Simulation summary

Zr2CrAu (P4/mmm) by PBEsol+DMFT → maximum PM-phase persistent d-shell moment 0.502 Bohr magnetons, max. d-shell μ$_{inst}$ 1.970 Bohr magnetons, mass enhancement factor 1.217
ZnNaRbSe$_2$ (C2/c) by DFT (PBEsol) → formation energy from the elements -0.9 eV per atom
Sn$_3$CdO$_4$ (P4mm), on the lattice of MgSn3O4 by rev-vdW-DF2 (remark: doubtful: the gap is so narrow that the bands may be inverted) → effective mass of electrons 0.85 m_e
TaNb3N4 (C2/c) by PET-OMat-S (machine-learned potential) → atomic volume 11 A^3/atom
Al$_2$GaC (P6$_3$/mmc) by MACE-MPA-0 (machine-learned potential) → C44 14.60 GPa, Poisson's ratio from the Hill-averaged bulk and shear moduli 0.310
TaYBa$_2$O$_6$ (P4/mmm) by r2SCAN meta-GGA → formation energy from the elements -3.4 eV per atom
Ni$_4$CuCo$_3$ (Cm), -3% biaxial strain in the (001) plane by HSE06 hybrid DFT → calculated band gap 0.0 eV
HfK$_2$ClBr$_5$ (I4mm) by DFT (PBEsol) (remark: doubtful) → effective mass of electrons 1.12 m_e